Computed values

Crystal	System	Method	net atomic charge of niobium in the Hirshfeld scheme [e]	Minimum Hirshfeld charge on a single Cl atom [e]	Most positive Hirshfeld charge on a single Cl atom [e]	Dimethyl ether ligand Hirshfeld charge [e]	Integrated spin density on the Nb atom (Hirshfeld partitioning)	Lowest integrated spin density on a single Cl atom (Hirshfeld partitioning)
gaseous NbCl5(OMe2)⁻	doublet, anion of: pentachloro(dimethyl ether)niobium	ωB97X-D3(BJ)	0.57	-0.36	-0.30	0.05	0.80	0.00